Computed values

At the r²SCAN level, ordered SiTe0.5Se0.5 in R-3m, No. 166 shows a volume of 22.2 Å^3/atom. At the r²SCAN+rVV10 level, GaCuHf in P63/mmc, No. 194 shows a volume of 15.8 Å^3/atom.